First-principles data

Task: estimate the r²SCAN+rVV10 result for Rb₂As₃ in Fmmm.
Answer: effective mass of electrons along the crystallographic c axis 0.46 m₀, electron effective mass me* along the a direction 1.0 m₀ and electron mass parallel to the b-axis 1.3 m₀